Computed values

Formula, Symmetry, Case, Functional, Result, observed
α-WSi2, -, -, r²SCAN's bands fitted to HSE06's (with spin-orbit coupling), "band gap (+) or band overlap (−) of the band structure used, in HSE06 with SOC -1.37 eV", -
SrCaTa2Nb2O12, P21, -, r²SCANh, calculated band gap 4.5 eV, -
Ba2Ta15O32, R-3, -, r2SCAN meta-GGA, K0 146 GPa, -
Al2Fe3Si3, "P-1, #2", -, HSE06 hybrid DFT, lattice thermal conductivity along the most conductive direction at 300 K from the Boltzmann transport equation with HSE06 15.08 W/mK, -
Ta2MgO4, "Pbcn, #60", -, r2SCAN meta-GGA, shear modulus G 116 GPa; Young's modulus (Y) 286 GPa, -
B8 BeS, -, -, HSE06 hybrid DFT, calculated band gap 2.2 eV, BeS (F-43m): band gap = 5.5 eV
GaCa4LiAs4, "P2_1, #4", -, HSE06 hybrid DFT, magnetization M 0.0 μ_B/atom, -
Zr3NbN2, Amm2, (010) surface, DFT (PBEsol), E_vac − EF 3.5 eV, -
Al8Mn2C5, "R-3m, #166", (01-12) facet, r2SCAN meta-GGA, E_surf 1.4 J/m^2, -
SiS2, "Ibam, #72", -, HSE06 hybrid DFT, enthalpy of formation -0.8 eV/atom, -
CuHfPS, "P3m1, #156", -, r2SCAN meta-GGA, enthalpy of formation -1.1 eV/atom, -
SiClF3, "R3m, #160", (12-32) facet, r²SCAN+rVV10, E_surf 0.1 J/m^2, -
cubic GaMn3, "Fm-3m, #225", -, OFR2, enthalpy of formation -0.1 eV/atom, -
La5GaTi4O17, Pnnm, -, r2SCAN meta-GGA, V/N 12 Å³ per atom, -
SnN2, P-6m2, -, r2SCAN meta-GGA, enthalpy of formation 0.8 eV/atom, -
CuAu-ordered GaAlAs2, P-4m2, -, r²SCAN+rVV10, enthalpy of formation -0.5 eV/atom, -